First-principles data

When the (110) surface of LiLaSn (space group F-43m) is calculated with DFT (PBE), the electron work function is 2.73 eV.